Simulation summary

[transition-state theory on RPBE//r2SCAN+rVV10] Si(100)(2×1)-H, one H atop each dimer atom, etch step (*Ge)(*Si)(*SiH)SiH + HCl(g) → (*Si)(*SiH)SiHCl + *GeH (HCl breaking the Si-Ge back bond; Ge in place of one of the site's Si neighbours), surface unit cell of 1.18 nm² (remark: r2SCAN+rVV10 missed its lab check on barriers; a lower path may exist): log10 r (r in s⁻¹ per free site) from the gas phase at 1 Torr, 25 °C = -25.9, log10 r (r in s⁻¹ per free site) from the gas phase at 1 Torr, 250 °C = -13.4, log10 r (r in s⁻¹ per free site) from the gas phase at 1 Torr, 600 °C = -6.7
[transition-state theory on rev-vdW-DF2//r2SCAN+rVV10] α-cristobalite SiO2(101) with 4.9 single silanols per nm², etch step (*NH)2(*O)SiF + H2O(g) → (*NH)(*O)SiF(OH) + *NH2 (H2O breaking the Si-N back bond; NH in place of two of the site's O neighbours), 1.63 nm² cell (remark: r2SCAN+rVV10 missed its lab check on barriers): log10 r (r in s⁻¹ per free site) from the gas phase at 1 Torr, 25 °C = -10.4, log10 r (r in s⁻¹ per free site) from the gas phase at 1 Torr, 250 °C = -5.2, log10 r (r in s⁻¹ per free site) from the gas phase at 1 Torr, 600 °C = -2.4, lg(k/s⁻¹) at 25 °C, reactant already adsorbed = -9.0, lg(k/s⁻¹) at 250 °C, reactant already adsorbed = 0.1, lg(k/s⁻¹) at 600 °C, reactant already adsorbed = 4.8